{"formula": "wurtz-stannite Ag2CdSiS4", "case": "Cu substitutional on Cd, site fraction 1/4", "xc": "DFT-r2SCAN", "remark": "doubtful: the moment doesn't fit the electron count, so bands are partly filled on this k-mesh", "total spin moment ms of the cell [Bohr magnetons]": 0.697, "maximum spin magnetic moment on a single atom [Bohr magnetons]": 0.158}
{"formula": "silicon(IV) oxide (SiO2)", "sg": "P6322, hexagonal", "case": "Au substitutional on Si, site fraction 1/12", "xc": "optB88-vdW", "total spin moment ms of the cell [Bohr magnetons]": 3, "maximum spin magnetic moment on a single atom [Bohr magnetons]": 1.056}
{"formula": "cubic gadolinium sesquioxide", "case": "H substitutional on O, site fraction 1/24", "xc": "DFT-r2SCAN", "total spin moment ms of the cell [Bohr magnetons]": 113, "maximum spin magnetic moment on a single atom [Bohr magnetons]": 6.969}
{"formula": "AlB2N3", "sg": "P63mc, hexagonal", "case": "Si substitutional on Al, 12.5% Si substitution", "xc": "DFT-PBEsol", "total spin moment ms of the cell [Bohr magnetons]": 1, "maximum spin magnetic moment on a single atom [Bohr magnetons]": 0.042}